DFT results

* A15 Mo₃Ge: PBEsol+DMFT largest lasting moment of a d shell in the paramagnet 0.070 μB, largest instantaneous moment of a d shell 1.747 μB
* zirconium monosulfide (ZrS) (P4/nmm), Fe_Zr center, substituted fraction x = 1/16: GGA-PBEsol density of states within about 0.4 eV of the Fermi level 0.563 states/eV per atom, spin polarisation near the Fermi level -2.10 %, largest spin moment on one atom 0.907 μB